First-principles data

[B3LYP-D4/C-PCM] intermediate 2 of the aqueous WO2(OH)-OWO2OH + H3PO4 reaction (W-O bond breaking, cluster model of WO3), 1 further explicit water, etchant at 1 mol/L, a path on which the metal first binds the new group; at this point: with the bond whole and a new group other than water on the metal: length of the W–O bond to the leaving group = 1.897 Å